First-principles data

tetragonal Al$_{2}$SbAs (P$\bar{4}$m2, No. 115), N replacing As ($\mathrm{N_{As}}$), an ordered alloy | DD-RSH-CAM | single stable charge state of the dopant: 0.00 e
dmap release from surface-bound AlH(dmap) on Al-terminated NiAl(100), with both fragments remaining adsorbed, dmap: 1-dimethylamino-2-propoxide | optB88-vdW//rev-vdW-DF2 (remark: this method puts whole depositions too far uphill) | reaction energy for separately adsorbed reactants and products: -0.13 eV
low quartz (SiO$_{2}$), O vacancy defect paired with F replacing O ($\mathrm{Vac_{O}}$–$\mathrm{F_{O}}$), net spin 0 μB at charge +3 and 1 μB at charge +2, in a metastable form at charge +2 | DFT (r2SCAN) (remark: one charge is never the lowest (negative U); the pair isn't bound at some charges; an unsure charge correction; one vibration describes it poorly; from an extrapolated curve; such values missed their lab check) | Huang–Rhys factor in charge state +2, starting from the geometry of charge state +3: 170
gaseous PCl, name: phosphorus monochloride | binary-encounter-Bethe (BEB) theory on G0W0 levels//ωB97X-D3(BJ) (remark: not checked against measurements) | E(σ$_{max}$) for electron-impact ionization: 62 eV